Simulation summary

rev-vdW-DF2 predicts that ordered Sn<sub>0.25</sub>Ge<sub>0.75</sub>S<sub>0.25</sub>Se<sub>0.75</sub> (space group Pm, monoclinic) (-1.5% uniaxial deformation along [001]) has a length of lattice vector a of 4.459 Å, a cell length b of 3.900 Å, a cell parameter along the c axis of 10.84 Å, a ρ<sub>calc</sub> of 5.333 g/cm3, a mean nearest-neighbour distance of 2.558 Å and a minimum distance from Se to its nearest neighbors of 2.573 Å.

GGA-PBE gives L10 NiFe (-0.5% equibiaxial strain in (001)) a length of lattice vector a of 2.505 Å, a cell parameter along the c axis of 3.603 Å, a ρ<sub>calc</sub> of 8.414 g/cm3, a mean nearest-neighbour distance of 2.505 Å, a minimum distance from Ni to its nearest neighbors of 2.505 Å and a maximum first-shell bond length around nickel of 2.526 Å. Experimentally, unstrained NiFe (tetrataenite, P4/mmm) has a = 2.533, c = 3.582 Å (X-ray diffraction) and a density of 8.28 g/cm³.